Computed values

rev-vdW-DF2 run on elementary step AlH(CH3)2* → Al(CH3)2* + H* on Al3Ta(110) (Al termination) with CH3O pre-adsorbed at 8.6 per nm², 1.4 nm² cell (remark: the layer has a lower arrangement that the search missed; the surface itself rearranges; the layer rearranges into a higher form than its reference, and a lower one may exist; the barrier may be too low, as DFT didn't follow the whole path) finished: aluminum-hydrogen distance in the activated complex (bond being broken) = 2.14 Å, imaginary frequency of the transition state (magnitude, rigid slab) = 88 cm⁻¹, net charge on the adsorbate at the saddle point (Bader partitioning) = -0.47 e, zero-point energy correction to the forward activation energy = -0.03 eV